Simulation summary

r²SCAN + SOC predicts that ScAl2CON (R-3m) (remark: The undoped crystal's own electrons and holes change the coefficient by 10 μV/K or more up to 10¹⁹ per cm³ at 600 K and up to 10²⁰ at 900 K, and the second set's often at heavier doping and lower temperature too. Those values hang on the gap, and on giving electrons and holes the same relaxation time. r2SCAN usually makes a gap too narrow. HSE06 gives these bands a gap of 1.08 eV) has an intrinsic thermopower at 300 K of 361 μV/K, an intrinsic thermopower at 600 K of 219 μV/K and an intrinsic thermopower at 900 K of 152 μV/K.

r²SCAN + SOC predicts that tetragonal WO3 (P4/ncc) (remark: The undoped crystal's own electrons and holes change the coefficient by 10 μV/K or more up to 10¹⁸ per cm³ at 900 K, and the second set's often at heavier doping and lower temperature too. Those values hang on the gap, and on giving electrons and holes the same relaxation time. r2SCAN usually makes a gap too narrow. HSE06 gives these bands a gap of 2.33 eV) has a Sa (undoped, 900 K) of -748 μV/K and a c-axis Seebeck coefficient αc (undoped, T = 900 K) of 1131 μV/K.